DFT results

r²SCAN+rVV10 predicts that monoclinic P21/c HfO₂ with 3.12% cation-site Be doping and 1.56% of O sites vacant for charge compensation (film constrained in plane to the (001) net of the polar phase, biaxially strained by +2%, own lowest-energy orientation, alloy modeled by one Hf₃₁BeO₆₃ SQS) has a mean Born effective charge on Be atoms of 2.03 e, a mean Born effective charge on Hf atoms of 5.11 e and a mean Born effective charge on O atoms of -2.54 e.

r²SCAN+rVV10 gives polar orthorhombic (Pca21) ZrO₂ with Be on 6.25% of the cation sites and compensating vacancies on 3.12% of the O sites (fully relaxed, single Zr₃₀Be₂O₆₂ SQS) a mean Born effective charge on Be atoms of 1.94 e, a mean Born effective charge on Zr atoms of 5.30 e and a mean Born effective charge on O atoms of -2.63 e.

r²SCAN+rVV10 predicts that polar orthorhombic (Pca21) Hf₀.₅Zr₀.₅O₂ with Be on 3.12% of the cation sites and compensating vacancies on 1.56% of the O sites ((111)-oriented film at +2% biaxial strain, single Zr₁₆Hf₁₅BeO₆₃ special quasirandom structure) has a mean Born effective charge on Be atoms of 1.90 e, a mean Born effective charge on Hf atoms of 5.21 e, a mean Born effective charge on Zr atoms of 5.30 e and a mean Born effective charge on O atoms of -2.62 e.